First-principles data

B3LYP-D4/C-PCM run on second TS of F⁻-induced Ta–O bond scission in aqueous TaO(OH)2-OTaO(OH)2 (a molecular model of Ta2O5), no further explicit waters, etchant at 1 mol/L, a path on which the metal first binds the new group; at this point: Ta-O breaks finished: Ta-O distance (bond to the leaving group) = 3.196 Å, magnitude of the imaginary frequency = 60 cm-1
ωB97X-D3(BJ) run on entrance-channel complex of the gas-phase Ta(CH3O)3(NH2)2 + NH3 → Ta(CH3O)2(NH2)3 + CH3OH protolysis, singlet spin state finished: Ta-O distance (bond that the reaction breaks) = 1.95 Å, Ta-O Mayer bond order (bond that the reaction breaks) = 1.01, H-N distance (bond that the reaction breaks) = 1.01 Å, H-N Mayer bond order (bond that the reaction breaks) = 0.96, Ta-N distance (bond that the reaction forms) = 2.38 Å, Ta-N Mayer bond order (bond that the reaction forms) = 0.37